formula, space group, method, result
hexagonal Kr, P63/mmc, rVV10, atomic volume 42.0 Å3/atom
Rh2CoAl3, P4/mmm, LAK, net spin moment 0.09 μB/atom